Simulation summary

Calculations on Hg_In (next to 2 N) in As4In5N [Imm2] (1 in 15) with r2SCAN+rVV10 yield a density of states N(E) averaged over approximately E_F ± 0.4 eV of 0.260 states/eV per atom.
With vdW-DF2, we obtain for Co7Ge6Ti4 [Im-3m] a density of states N(E) averaged over approximately E_F ± 0.4 eV of 0.806 states/eV per atom.
With LDA, we obtain for Cr_V (6-fold site) in B4Mo3V3 [C2] (1 in 9) a density of states N(E) averaged over approximately E_F ± 0.4 eV of 0.509 states/eV per atom.
Calculations on Hg_Mg in MgRh2Si [P4/mmm] (1 in 8) with r2SCAN+SOC yield a density of states N(E) averaged over approximately E_F ± 0.4 eV of 0.292 states/eV per atom.
Calculations on LaYMg4Cd2 [P4/mmm] with GAM yield a density of states N(E) averaged over approximately E_F ± 0.4 eV of 0.658 states/eV per atom and an energy relative to the composition-weighted average of LaYCd6 and LaYMg6 in their P4/mmm forms of 19.00 meV per atom.
With HSE06, we obtain for neutral V_Ba in BaHfP2 [R-3m] (28-atom cell) a density of states N(E) averaged over approximately E_F ± 0.4 eV of 0.254 states/eV per atom.
Calculations on Sb substituting for P (4-fold site) in Sr2Cu4GeP3 [P-4m2] (1 in 12) with MS-B86bl yield a density of states N(E) averaged over approximately E_F ± 0.4 eV of 0.293 states/eV per atom.
Calculations on La2Pd4ZnHg3 [C222] with r2SCAN+SOC yield a density of states N(E) averaged over approximately E_F ± 0.4 eV of 0.499 states/eV per atom.
With PBEsol, we obtain for W_V in Pt4V [C2/m] (1 in 6) a density of states N(E) averaged over approximately E_F ± 0.4 eV of 1.080 states/eV per atom.
Calculations on neutral Hf_i in Hf2Se10TaZr2 [P-3m1] (45-atom cell) with HISS yield a density of states N(E) averaged over approximately E_F ± 0.4 eV of 0.272 states/eV per atom.
With PBEsol, we obtain for a neutral Au vacancy in Ta2Co3Au2 [R-3m] (28-atom cell) a density of states N(E) averaged over approximately E_F ± 0.4 eV of 0.810 states/eV per atom, a net magnetic moment of the simulation cell (spin only) of 0.065 μB and a largest local magnetic moment (spin contribution) of 0.574 μB.
Calculations on Bi substituting for Te (site 3 of 4) in TaMo3S4Te4 [Pm] (1 in 8) with rev-vdW-DF2 yield a density of states N(E) averaged over approximately E_F ± 0.4 eV of 0.296 states/eV per atom.
Calculations on D019 Fe3Sn [P6_3/mmc] with PBEsol yield a density of states N(E) averaged over approximately E_F ± 0.4 eV of 0.763 states/eV per atom, a spin polarization P close to the Fermi level of -24.54 % and a largest local magnetic moment (spin contribution) of 2.239 μB. Measurements on Fe3Sn (P63/mmc) find an ordered moment of 2.27 μB (D0_19, for Fe, 77 K).
With r2SCAN, we obtain for Mn_Fe in AlCCo2Fe [P2/m] (1 in 6) a density of states N(E) averaged over approximately E_F ± 0.4 eV of 0.599 states/eV per atom, a spin polarization P close to the Fermi level of -30.77 %, a net magnetic moment of the simulation cell (spin only) of 23.77 μB and a largest local magnetic moment (spin contribution) of 2.309 μB.
With PBEsol, we obtain for neutral V_C (site 3 of 6) in Al4C6Hf2Zr [R3m] (52-atom cell) a density of states N(E) averaged over approximately E_F ± 0.4 eV of 0.160 states/eV per atom.
With HSE06, we obtain for Ag2Li7Mg5Ni4 [Cm] a density of states N(E) averaged over approximately E_F ± 0.4 eV of 0.314 states/eV per atom.
With OFR2, we obtain for neutral Mg_Y in LaMg9Y2 [C2/m] (36-atom cell) a density of states N(E) averaged over approximately E_F ± 0.4 eV of 0.783 states/eV per atom.
With PBEsol, we obtain for Ag substituting for Cu in Mg4CuO5 [I4/mmm] (1 in 5) a density of states N(E) averaged over approximately E_F ± 0.4 eV of 0.184 states/eV per atom, a spin polarization P close to the Fermi level of -17.29 %, a net magnetic moment of the simulation cell (spin only) of 3.097 μB and a largest local magnetic moment (spin contribution) of 0.428 μB.
Calculations on MgPd2 [Pnma] with HISS yield a density of states N(E) averaged over approximately E_F ± 0.4 eV of 0.165 states/eV per atom.
With HSE06, we obtain for a neutral O vacancy (next to 1 Nb) in VNbMo2O10 [P4mm] (28-atom cell) a density of states N(E) averaged over approximately E_F ± 0.4 eV of 0.091 states/eV per atom, a spin polarization P close to the Fermi level of 29.68 %, a net magnetic moment of the simulation cell (spin only) of 5.97 μB and a largest local magnetic moment (spin contribution) of 0.792 μB.
Calculations on Ga_In in Ag3InMg2 [Cmmm] (25% Ga) with r2SCAN+D3(BJ)+SOC yield a density of states N(E) averaged over approximately E_F ± 0.4 eV of 0.244 states/eV per atom.
With r2SCAN+rVV10, we obtain for LaMg2Pd [Cmcm] a density of states N(E) averaged over approximately E_F ± 0.4 eV of 0.535 states/eV per atom.
With mBEEF, we obtain for Cr5Mn [Cmmm] a density of states N(E) averaged over approximately E_F ± 0.4 eV of 0.921 states/eV per atom.
With r2SCAN, we obtain for neutral V_Sc (13-fold site) in Co2GaSc3 [P4/mmm] (24-atom cell) a density of states N(E) averaged over approximately E_F ± 0.4 eV of 0.503 states/eV per atom, a spin polarization P close to the Fermi level of 10.17 % and a largest local magnetic moment (spin contribution) of 1.294 μB.
With v2-sregTM, we obtain for a neutral Ca-on-Sr antisite in SrCaCuGe2Si [Fmmm] (24-atom cell) a density of states N(E) averaged over approximately E_F ± 0.4 eV of 0.239 states/eV per atom.
Calculations on Sb substituting for Ge in Sc2V2GeSi [P4mm] (1 in 4) with PBEsol yield a density of states N(E) averaged over approximately E_F ± 0.4 eV of 0.849 states/eV per atom, a spin polarization P close to the Fermi level of -0.26 %, a net magnetic moment of the simulation cell (spin only) of 1.416 μB and a largest local magnetic moment (spin contribution) of 0.088 μB.
With HSE06, we obtain for As_P in Ni2O5P [Fddd] (1 in 4) (remark: doubtful: the cells may be in different spin or electronic states, so their differences needn't come from the stated change) a density of states N(E) averaged over approximately E_F ± 0.4 eV of 0.009 states/eV per atom, a net magnetic moment of the simulation cell (spin only) of 0.000 μB and a largest local magnetic moment (spin contribution) of 1.686 μB.
With vdW-DF2, we obtain for CaPd4Sn2Sr [P-6m2] a density of states N(E) averaged over approximately E_F ± 0.4 eV of 0.507 states/eV per atom.
With r2SCAN, we obtain for a neutral Ge vacancy (next to 4 Ge) in Ge2C [P21] (24-atom cell) a density of states N(E) averaged over approximately E_F ± 0.4 eV of 0.201 states/eV per atom.
With r2SCAN+SOC, we obtain for neutral V_Ta in N5TaW4 [P-6m2] (40-atom cell) a density of states N(E) averaged over approximately E_F ± 0.4 eV of 0.409 states/eV per atom.
With r2SCAN, we obtain for a neutral Cu vacancy (site 1 of 5) in LaCu10In [Pmmm] (24-atom cell) a density of states N(E) averaged over approximately E_F ± 0.4 eV of 0.397 states/eV per atom.
With r2SCAN+D3(BJ), we obtain for neutral Zn_Sb (4-fold site) in Ca3Cu2Sb4Zn2 [P-3m1] (44-atom cell) a density of states N(E) averaged over approximately E_F ± 0.4 eV of 0.164 states/eV per atom.